| crystal | symmetry | theory | net magnetic moment μ [μB per atom] | observed |
|---|---|---|---|---|
| rhombohedral TiSnMn2O6 | #146 | mBJ | 0.00 | - |
| hexagonal PdCo | #187 | DFT (PBE) | 1.07 | PdCo (phase not stated): saturation moment per atom 1.16 μB |